{"formula": "HfSc2PdCu2Zn3", "sg": "Amm2", "case": "-1.5% biaxial strain in the (001) plane", "xc": "r²SCAN", "average volume per atom [Å³/atom]": 16.1}
{"formula": "Heusler FeCo2Ge", "sg": "Fm-3m", "case": "+1% biaxial strain in the (001) plane", "xc": "r²SCAN", "average volume per atom [Å³/atom]": 11.7}
{"formula": "PtSrI6", "sg": "R-3m, #166", "xc": "rVV10", "average volume per atom [Å³/atom]": 43.1}
{"formula": "Zn3CdSe4", "sg": "I-42m, #121", "xc": "r²SCAN", "average volume per atom [Å³/atom]": 24.1}